{"formula": "Al2BP3", "sg": "P3m1", "xc": "PBE0", "computed band gap [eV]": 2.47}